Calculated properties

crystal & symmetry & method & remark & heat of formation [eV per atom] \\
\hline
Al8P3As4Sb & Pm & LAK & doubtful: it includes the strain energy of another functional's geometry & -0.6 \\